When cubic K₂USbO₆ [Fm3̄m] is calculated with r2SCAN+U, the ΔHf is -2.5 eV atom⁻¹. We ran DFT (r2SCAN) on monoclinic ordered Mg₀.₅Zn₀.₅SiO₃ [C2/c] and found that its hydrostatic pressure coefficient of the energy gap is 20.7 meV/GPa, its theoretical bandgap volume deformation potential αV is -1.85 eV, its theoretical direct-gap volume deformation potential aV is -1.38 eV and its bulk modulus B is 89.3 GPa. We ran r2SCAN + spin-orbit coupling on tetragonal AcMnO₄ [I4₁/amd] and found that its Mn orbital moment for magnetization along the c axis is -0.034 μB and its m_orb(Mn) for M ∥ a is -0.029 μB. We ran DFT (r2SCAN) on CoPt12Ga3 [P4/mmm] and found that its ΔHf is -0.4 eV atom⁻¹. We ran DFT (r2SCAN) on Ca2Mg7 [R-3m] and found that its plasma frequency ωp is 4.16 eV, its root-mean-square Fermi velocity is 5.83 ×10⁵ m/s, its electrical resistivity times electron MFP is 18.3 ×10⁻¹⁶ Ω m², its minimum plasma energy ħω_p is 3.91 eV, its largest principal plasma frequency is 4.28 eV and its ρ × λ (best axis) is 17.7 ×10⁻¹⁶ Ω m². We ran r2SCAN+rVV10 on monoclinic C₁₀H₁₀LiNO₃ [C2] and found that its single-crystal elastic constant C46 is 1.2 GPa. We ran DFT (r2SCAN) on V12MoGe3 [Pmmm] and found that its number of electrons in occupied 4p states per Ge atom is 3.3 and its normalized first moment of the occupied Ge 4p projected density of states about EF is -3.68 eV. When orthorhombic V₂Pd₃Pt [Pmm2] is calculated with DFT (r2SCAN), the maximum spin moment within an atomic sphere is 1.48 μB. When tetragonal Mo₂O₅ (dimolybdenum pentoxide) [I4̄] is calculated with r2SCAN+U, the modulus of elasticity in shear is 55.6 GPa, the Young's modulus E is 148 GPa, the lateral contraction ratio ν is 0.33, the mass density is 4.78 g/cc, the bulk modulus B is 144 GPa and the AU is 0.88. We ran DFT (r2SCAN) on Na2Zn(PO4)(OH) [P21/c] and found that its electron effective mass m* is 0.52 m_e. We ran r2SCAN+U on orthorhombic BaVOF₄ [Pca2₁] and found that its single-crystal elastic constant C11 is 134 GPa, its single-crystal elastic constant C12 is 42.8 GPa, its single-crystal elastic constant C13 is 36.9 GPa, its single-crystal elastic constant C22 is 59.9 GPa, its single-crystal elastic constant C23 is 44.1 GPa and its single-crystal elastic constant C33 is 121 GPa. We ran hybrid DFT (HSE06) on tetragonal AuInTe₂ [I4̄2m] and found that its theoretical smallest direct gap is 1.89 eV, its theoretical E_gap with SO coupling is 1.72 eV and its theoretical Eg^dir (with SOC) is 1.72 eV.